| Formula | Case | Method | Remark | ΔBE(Hf 4f7/2) vs. the substrate peak [eV] | Hf 4f7/2 core-level shift excluding final-state screening, relative to the same line of the substrate [eV] | Hf 4f7/2 XPS shift due to final-state effects, measured from the substrate's own peak [eV] |
|---|---|---|---|---|---|---|
| bare, unpassivated (-111) surface of the monoclinic polymorph of HfO2 | Hf atom (in Cl2Hf; bonded to 2 Cl, and to 3 O of the surface) of the adsorbed product of the step HfCl3* → HfCl2* + Cl* (earlier: HfCl4 dissociates at its bond to Cl), areal coverage of 0.76 per square nanometer | r2SCAN ΔSCF on r2SCAN+rVV10 geometries | its lab check passed, but had no case like this; the product may have lower forms; less sure for a transition metal in a compound | 0.12 | -0.07 | 0.19 |